Simulation summary

| Formula | System | Method | Remark | Intensity-weighted harmonic frequency ΣI_iω_i/ΣI_i [1/cm] |
|---|---|---|---|---|
| hydroxylated α-cristobalite SiO2(101) (single silanols, 4.9 OH/nm²) | band of the bend of CH bonded to two C and Ru (mixed with the C-C stretch of CH bonded to two C and Ru; the 3rd highest in wavenumber of 6 such; 2 modes per cell) at the reacting site after the step O-H* + RuCpEt(CO)2 → O-Ru(C5H5)(CO)2* + C2H6, 1.6 nm² per periodic cell | rev-vdW-DF2 | such values missed their lab check in r2SCAN+rVV10; the product may have lower forms | 1051 |